{"formula": "Mg2V2O7", "sg": "P-1", "case": "+1.6% uniaxial strain along [100]", "xc": "HISS", "calculated bandgap [eV]": 5.00}
{"formula": "Hg2CdSeTe2", "sg": "Cm", "case": "using the Hg2ZnSeTe2 cell parameters", "xc": "hybrid DFT (HSE06)", "calculated bandgap [eV]": 0.46}